Simulation summary

Q: What does HSE06 give for boron vacancies in zinc-blende BP (charge state -3) (remark: from a small supercell, whose images affect the defect strongly; a lower structure may have been missed; this charge state may not be the stable one)?
A: The distance of the 4 nearest-neighbour P atoms from the vacant lattice site is 1.88 Å.

Task: estimate the HSE06 result for aluminum vacancies in zinc-blende AlP (charge state -3) (remark: a lower structure may have been missed; this charge state may not be the stable one).
Answer: distance of the 4 nearest-neighbour P atoms from the vacant lattice site 2.23 Å